Calculated properties

scalar-relativistic PBE0 gives the B + W system (two neutral atoms in free space) (lowest-energy electronic solution found, vs. two non-interacting atoms) (remark: not checked against measurements; lacks spin-orbit coupling, which matters here) a pair interaction energy at an interatomic distance of 1.3 Å of 6.707 eV, a pair interaction energy at an interatomic distance of 1.4 Å of 2.632 eV, a pair interaction energy at an interatomic distance of 1.5 Å of 0.149 eV, a pair interaction energy at an interatomic distance of 1.6 Å of -1.308 eV and a pair interaction energy at an interatomic distance of 1.8 Å of -2.588 eV.
scalar-relativistic CCSD(T) gives the He + Li system (two neutral atoms in free space) (lowest-energy electronic solution found, vs. two non-interacting atoms) (remark: not checked against measurements) a pair interaction energy at an interatomic distance of 2 Å of 0.255 eV, a pair interaction energy at an interatomic distance of 2.2 Å of 0.205 eV, a pair interaction energy at an interatomic distance of 2.4 Å of 0.162 eV, a pair interaction energy at an interatomic distance of 2.6 Å of 0.124 eV, a pair interaction energy at an interatomic distance of 2.8 Å of 0.092 eV and a pair interaction energy at an interatomic distance of 3 Å of 0.067 eV.
scalar-relativistic MP2 predicts that the Ca + Pb system (two neutral atoms in free space) (lowest-energy electronic solution found, vs. two non-interacting atoms) (remark: not checked against measurements; lacks spin-orbit coupling, which matters here) has a pair interaction energy at an interatomic distance of 1.6 Å of 21.07 eV, a pair interaction energy at an interatomic distance of 1.8 Å of 10.47 eV, a pair interaction energy at an interatomic distance of 2 Å of 5.258 eV, a pair interaction energy at an interatomic distance of 2.2 Å of 2.417 eV, a pair interaction energy at an interatomic distance of 2.4 Å of 0.556 eV and a pair interaction energy at an interatomic distance of 2.6 Å of -0.404 eV.
scalar-relativistic ωB97M-V gives the Br + Y system (two neutral atoms in free space) (lowest-energy electronic solution found, vs. two non-interacting atoms) (remark: not checked against measurements) a pair interaction energy at an interatomic distance of 0.7 Å of 669.7 eV, a pair interaction energy at an interatomic distance of 0.8 Å of 416.7 eV, a pair interaction energy at an interatomic distance of 0.9 Å of 272.2 eV, a pair interaction energy at an interatomic distance of 1 Å of 182.0 eV, a pair interaction energy at an interatomic distance of 1.1 Å of 123.1 eV and a pair interaction energy at an interatomic distance of 1.2 Å of 83.61 eV.
scalar-relativistic CCSD(T) predicts that an isolated pair of neutral Rb and Bi atoms (lowest electronic state found, relative to the separate atoms) (remark: not checked against measurements) has a pair interaction energy at an interatomic distance of 1 Å of 290.7 eV.
scalar-relativistic PBE0 gives an isolated pair of neutral Ar and Ru atoms (lowest electronic state found, relative to the separate atoms) (remark: not checked against measurements) a pair interaction energy at an interatomic distance of 1.2 Å of 47.90 eV, a pair interaction energy at an interatomic distance of 1.3 Å of 31.82 eV, a pair interaction energy at an interatomic distance of 1.4 Å of 21.34 eV, a pair interaction energy at an interatomic distance of 1.5 Å of 14.38 eV, a pair interaction energy at an interatomic distance of 1.6 Å of 9.550 eV and a pair interaction energy at an interatomic distance of 1.8 Å of 4.209 eV.
scalar-relativistic ωB97M-V gives the In + Sn system (two neutral atoms in free space) (lowest-energy electronic solution found, vs. two non-interacting atoms) (remark: not checked against measurements) a pair interaction energy at an interatomic distance of 2.4 Å of -1.042 eV.
scalar-relativistic ωB97M-V predicts that the V + Cr system (two neutral atoms in free space) (lowest-energy electronic solution found, vs. two non-interacting atoms) (remark: not checked against measurements) has a pair interaction energy at an interatomic distance of 0.2 Å of 10328.1 eV, a pair interaction energy at an interatomic distance of 0.25 Å of 6375.6 eV, a pair interaction energy at an interatomic distance of 0.3 Å of 4084.8 eV, a pair interaction energy at an interatomic distance of 0.35 Å of 2732.2 eV, a pair interaction energy at an interatomic distance of 0.4 Å of 1909.9 eV and a pair interaction energy at an interatomic distance of 0.45 Å of 1389.0 eV.
scalar-relativistic LDA gives the Ar + Lu system (two neutral atoms in free space) (lowest-energy electronic solution found, vs. two non-interacting atoms) (remark: not checked against measurements) a pair interaction energy at an interatomic distance of 1.3 Å of 40.66 eV, a pair interaction energy at an interatomic distance of 1.4 Å of 27.86 eV, a pair interaction energy at an interatomic distance of 1.5 Å of 19.12 eV, a pair interaction energy at an interatomic distance of 1.6 Å of 13.09 eV, a pair interaction energy at an interatomic distance of 1.8 Å of 6.055 eV and a pair interaction energy at an interatomic distance of 2 Å of 2.776 eV.
scalar-relativistic r²SCAN predicts that the Mg + Cs system (two neutral atoms in free space) (lowest-energy electronic solution found, vs. two non-interacting atoms) (remark: not checked against measurements) has a pair interaction energy at an interatomic distance of 1.8 Å of 10.59 eV, a pair interaction energy at an interatomic distance of 2 Å of 6.153 eV, a pair interaction energy at an interatomic distance of 2.2 Å of 3.740 eV, a pair interaction energy at an interatomic distance of 2.4 Å of 2.339 eV, a pair interaction energy at an interatomic distance of 2.6 Å of 1.479 eV and a pair interaction energy at an interatomic distance of 2.8 Å of 0.940 eV.
scalar-relativistic MP2 gives the Ne + Tc system (two neutral atoms in free space) (lowest-energy electronic solution found, vs. two non-interacting atoms) (remark: not checked against measurements) a pair interaction energy at an interatomic distance of 0.3 Å of 3283.1 eV, a pair interaction energy at an interatomic distance of 0.35 Å of 2242.0 eV, a pair interaction energy at an interatomic distance of 0.4 Å of 1597.3 eV, a pair interaction energy at an interatomic distance of 0.45 Å of 1172.2 eV, a pair interaction energy at an interatomic distance of 0.5 Å of 867.3 eV and a pair interaction energy at an interatomic distance of 0.6 Å of 473.1 eV.
scalar-relativistic Hartree-Fock predicts that the Br + La system (two neutral atoms in free space) (lowest-energy electronic solution found, vs. two non-interacting atoms) (remark: not checked against measurements) has a pair interaction energy at an interatomic distance of 1.3 Å of 83.27 eV, a pair interaction energy at an interatomic distance of 1.4 Å of 57.79 eV, a pair interaction energy at an interatomic distance of 1.5 Å of 40.03 eV, a pair interaction energy at an interatomic distance of 1.6 Å of 27.15 eV, a pair interaction energy at an interatomic distance of 1.8 Å of 11.53 eV and a pair interaction energy at an interatomic distance of 2 Å of 3.466 eV.
scalar-relativistic PBE0 predicts that an isolated pair of neutral Ne and Hf atoms (lowest electronic state found, relative to the separate atoms) (remark: not checked against measurements; lacks spin-orbit coupling, which matters here) has a pair interaction energy at an interatomic distance of 2.4 Å of 0.455 eV, a pair interaction energy at an interatomic distance of 2.6 Å of 0.290 eV, a pair interaction energy at an interatomic distance of 2.8 Å of 0.179 eV, a pair interaction energy at an interatomic distance of 3 Å of 0.106 eV and a pair interaction energy at an interatomic distance of 3.25 Å of 0.051 eV.
scalar-relativistic r²SCAN predicts that the Ti + Y system (two neutral atoms in free space) (lowest-energy electronic solution found, vs. two non-interacting atoms) (remark: not checked against measurements) has a pair interaction energy at an interatomic distance of 0.25 Å of 9044.2 eV, a pair interaction energy at an interatomic distance of 0.3 Å of 5973.0 eV, a pair interaction energy at an interatomic distance of 0.35 Å of 4105.1 eV, a pair interaction energy at an interatomic distance of 0.4 Å of 2818.5 eV, a pair interaction energy at an interatomic distance of 0.45 Å of 2005.9 eV and a pair interaction energy at an interatomic distance of 0.5 Å of 1476.6 eV.
scalar-relativistic ωB97M-V predicts that the As + Os system (two neutral atoms in free space) (lowest-energy electronic solution found, vs. two non-interacting atoms) (remark: not checked against measurements; lacks spin-orbit coupling, which matters here) has a pair interaction energy at an interatomic distance of 1 Å of 192.9 eV, a pair interaction energy at an interatomic distance of 1.1 Å of 121.1 eV, a pair interaction energy at an interatomic distance of 1.2 Å of 75.62 eV, a pair interaction energy at an interatomic distance of 1.3 Å of 46.88 eV, a pair interaction energy at an interatomic distance of 1.4 Å of 28.29 eV and a pair interaction energy at an interatomic distance of 1.5 Å of 15.86 eV.
scalar-relativistic CCSD(T) gives the He + Te system (two neutral atoms in free space) (lowest-energy electronic solution found, vs. two non-interacting atoms) (remark: not checked against measurements) a pair interaction energy at an interatomic distance of 2.4 Å of 0.344 eV, a pair interaction energy at an interatomic distance of 2.6 Å of 0.176 eV, a pair interaction energy at an interatomic distance of 2.8 Å of 0.085 eV and a pair interaction energy at an interatomic distance of 3 Å of 0.038 eV.
scalar-relativistic Hartree-Fock predicts that an isolated pair of neutral C and F atoms (lowest electronic state found, relative to the separate atoms) (remark: not checked against measurements) has a pair interaction energy at an interatomic distance of 0.6 Å of 74.44 eV, a pair interaction energy at an interatomic distance of 0.7 Å of 35.22 eV, a pair interaction energy at an interatomic distance of 0.8 Å of 15.53 eV, a pair interaction energy at an interatomic distance of 0.9 Å of 4.990 eV, a pair interaction energy at an interatomic distance of 1 Å of -0.237 eV and a pair interaction energy at an interatomic distance of 1.1 Å of -2.588 eV.
scalar-relativistic PBE0 gives the Re + Pt system (two neutral atoms in free space) (lowest-energy electronic solution found, vs. two non-interacting atoms) (remark: not checked against measurements; lacks spin-orbit coupling, which matters here) a pair interaction energy at an interatomic distance of 1.8 Å of 2.739 eV, a pair interaction energy at an interatomic distance of 2 Å of -1.791 eV and a pair interaction energy at an interatomic distance of 2.2 Å of -3.107 eV.
scalar-relativistic MP2 predicts that the Mg + Tl system (two neutral atoms in free space) (lowest-energy electronic solution found, vs. two non-interacting atoms) (remark: not checked against measurements) has a pair interaction energy at an interatomic distance of 0.45 Å of 2006.6 eV, a pair interaction energy at an interatomic distance of 0.5 Å of 1461.3 eV, a pair interaction energy at an interatomic distance of 0.6 Å of 816.9 eV and a pair interaction energy at an interatomic distance of 0.7 Å of 489.2 eV.
scalar-relativistic ωB97M-V predicts that the La + Tl system (two neutral atoms in free space) (lowest-energy electronic solution found, vs. two non-interacting atoms) (remark: not checked against measurements; lacks spin-orbit coupling, which matters here) has a pair interaction energy at an interatomic distance of 1.2 Å of 156.5 eV, a pair interaction energy at an interatomic distance of 1.3 Å of 105.2 eV, a pair interaction energy at an interatomic distance of 1.4 Å of 71.93 eV, a pair interaction energy at an interatomic distance of 1.5 Å of 49.75 eV, a pair interaction energy at an interatomic distance of 1.6 Å of 34.53 eV and a pair interaction energy at an interatomic distance of 1.8 Å of 16.37 eV.
scalar-relativistic ωB97M-V predicts that an isolated pair of neutral Cr and Pt atoms (lowest electronic state found, relative to the separate atoms) (remark: not checked against measurements; lacks spin-orbit coupling, which matters here) has a pair interaction energy at an interatomic distance of 1.6 Å of 6.089 eV, a pair interaction energy at an interatomic distance of 1.8 Å of 0.671 eV and a pair interaction energy at an interatomic distance of 2 Å of -1.487 eV.
scalar-relativistic r²SCAN gives a system of two uncharged Ba atoms in free space (lowest-energy electronic solution found, vs. two non-interacting atoms) (remark: not checked against measurements) a pair interaction energy at an interatomic distance of 0.8 Å of 808.6 eV, a pair interaction energy at an interatomic distance of 0.9 Å of 522.9 eV, a pair interaction energy at an interatomic distance of 1 Å of 350.4 eV, a pair interaction energy at an interatomic distance of 1.1 Å of 244.4 eV, a pair interaction energy at an interatomic distance of 1.2 Å of 175.1 eV and a pair interaction energy at an interatomic distance of 1.3 Å of 127.2 eV.
scalar-relativistic ωB97M-V predicts that an isolated pair of neutral F and Rh atoms (lowest electronic state found, relative to the separate atoms) (remark: not checked against measurements) has a pair interaction energy at an interatomic distance of 1.1 Å of 28.85 eV, a pair interaction energy at an interatomic distance of 1.2 Å of 15.66 eV, a pair interaction energy at an interatomic distance of 1.3 Å of 7.470 eV, a pair interaction energy at an interatomic distance of 1.4 Å of 2.288 eV, a pair interaction energy at an interatomic distance of 1.5 Å of -0.842 eV and a pair interaction energy at an interatomic distance of 1.6 Å of -2.648 eV.
scalar-relativistic PBE0 gives the Cl + Cr system (two neutral atoms in free space) (lowest-energy electronic solution found, vs. two non-interacting atoms) (remark: not checked against measurements) a pair interaction energy at an interatomic distance of 1.1 Å of 44.06 eV, a pair interaction energy at an interatomic distance of 1.2 Å of 28.61 eV, a pair interaction energy at an interatomic distance of 1.3 Å of 17.97 eV, a pair interaction energy at an interatomic distance of 1.4 Å of 10.58 eV, a pair interaction energy at an interatomic distance of 1.5 Å of 5.404 eV and a pair interaction energy at an interatomic distance of 1.6 Å of 1.860 eV.
scalar-relativistic LDA gives the Si + Cs system (two neutral atoms in free space) (lowest-energy electronic solution found, vs. two non-interacting atoms) (remark: not checked against measurements) a pair interaction energy at an interatomic distance of 1.2 Å of 72.99 eV, a pair interaction energy at an interatomic distance of 1.3 Å of 50.77 eV, a pair interaction energy at an interatomic distance of 1.4 Å of 34.89 eV, a pair interaction energy at an interatomic distance of 1.5 Å of 23.71 eV, a pair interaction energy at an interatomic distance of 1.6 Å of 15.94 eV and a pair interaction energy at an interatomic distance of 1.8 Å of 6.894 eV.
scalar-relativistic Hartree-Fock gives the Ga + Re system (two neutral atoms in free space) (lowest-energy electronic solution found, vs. two non-interacting atoms) (remark: not checked against measurements) a pair interaction energy at an interatomic distance of 0.8 Å of 461.4 eV and a pair interaction energy at an interatomic distance of 0.9 Å of 280.8 eV.
scalar-relativistic CCSD(T) predicts that the Al + P system (two neutral atoms in free space) (lowest-energy electronic solution found, vs. two non-interacting atoms) (remark: not checked against measurements) has a pair interaction energy at an interatomic distance of 1.5 Å of 5.643 eV, a pair interaction energy at an interatomic distance of 1.6 Å of 2.684 eV, a pair interaction energy at an interatomic distance of 1.8 Å of -0.459 eV and a pair interaction energy at an interatomic distance of 2 Å of -1.635 eV.
scalar-relativistic CCSD(T) gives the Tc + I system (two neutral atoms in free space) (lowest-energy electronic solution found, vs. two non-interacting atoms) (remark: not checked against measurements) a pair interaction energy at an interatomic distance of 0.35 Å of 8720.0 eV, a pair interaction energy at an interatomic distance of 0.4 Å of 6009.8 eV, a pair interaction energy at an interatomic distance of 0.45 Å of 4336.8 eV, a pair interaction energy at an interatomic distance of 0.5 Å of 3230.5 eV, a pair interaction energy at an interatomic distance of 0.6 Å of 1852.5 eV and a pair interaction energy at an interatomic distance of 0.7 Å of 1070.6 eV.
scalar-relativistic LDA gives an isolated pair of neutral Kr and Ta atoms (lowest electronic state found, relative to the separate atoms) (remark: not checked against measurements; lacks spin-orbit coupling, which matters here) a pair interaction energy at an interatomic distance of 1.1 Å of 139.1 eV, a pair interaction energy at an interatomic distance of 1.2 Å of 91.68 eV, a pair interaction energy at an interatomic distance of 1.3 Å of 60.81 eV, a pair interaction energy at an interatomic distance of 1.4 Å of 40.64 eV, a pair interaction energy at an interatomic distance of 1.5 Å of 27.05 eV and a pair interaction energy at an interatomic distance of 1.6 Å of 17.95 eV.
scalar-relativistic LDA gives the Kr + Pd system (two neutral atoms in free space) (lowest-energy electronic solution found, vs. two non-interacting atoms) (remark: not checked against measurements) a pair interaction energy at an interatomic distance of 2.2 Å of -0.522 eV and a pair interaction energy at an interatomic distance of 2.4 Å of -0.704 eV.
scalar-relativistic ωB97M-V gives the Mg + Ag system (two neutral atoms in free space) (lowest-energy electronic solution found, vs. two non-interacting atoms) (remark: not checked against measurements) a pair interaction energy at an interatomic distance of 0.2 Å of 10228.4 eV, a pair interaction energy at an interatomic distance of 0.25 Å of 6278.3 eV, a pair interaction energy at an interatomic distance of 0.3 Å of 4127.1 eV, a pair interaction energy at an interatomic distance of 0.35 Å of 2874.6 eV, a pair interaction energy at an interatomic distance of 0.4 Å of 2060.6 eV and a pair interaction energy at an interatomic distance of 0.45 Å of 1485.2 eV.
scalar-relativistic MP2 gives the Kr + Ba system (two neutral atoms in free space) (lowest-energy electronic solution found, vs. two non-interacting atoms) (remark: not checked against measurements) a pair interaction energy at an interatomic distance of 2.6 Å of 1.481 eV, a pair interaction energy at an interatomic distance of 2.8 Å of 0.804 eV, a pair interaction energy at an interatomic distance of 3 Å of 0.464 eV, a pair interaction energy at an interatomic distance of 3.25 Å of 0.262 eV, a pair interaction energy at an interatomic distance of 3.5 Å of 0.162 eV and a pair interaction energy at an interatomic distance of 3.75 Å of 0.100 eV.